{"formula": "TaNb2N3", "sg": "Cm, no. 8", "xc": "r2SCAN meta-GGA", "formation energy from the elements [eV atom⁻¹]": -1.3}
{"formula": "Na2TiCrS4", "sg": "P2/m, no. 10", "xc": "mBEEF", "remark": "doubtful: the cell isn't fully relaxed", "formation energy from the elements [eV atom⁻¹]": -1.4}
{"formula": "Sn2Se3", "sg": "R-3m, no. 166", "xc": "optB88-vdW", "formation energy from the elements [eV atom⁻¹]": -0.4}
{"formula": "RbKSeS", "sg": "P3m1", "xc": "RPA@r²SCAN", "formation energy from the elements [eV atom⁻¹]": -1.2}
{"formula": "Li6ZrSn", "sg": "Amm2", "xc": "PET-OMat-S (machine-learned potential)", "formation energy from the elements [eV atom⁻¹]": 0.0}
{"formula": "RhCu2In", "sg": "P4/mmm, no. 123", "xc": "r2SCAN meta-GGA", "formation energy from the elements [eV atom⁻¹]": -0.2}
{"formula": "CaCdLaAg", "sg": "P4mm", "xc": "HSE06 hybrid DFT", "formation energy from the elements [eV atom⁻¹]": -0.3}
{"formula": "BaCa3Pd", "sg": "Pm-3m", "xc": "r2SCAN meta-GGA", "formation energy from the elements [eV atom⁻¹]": -0.3}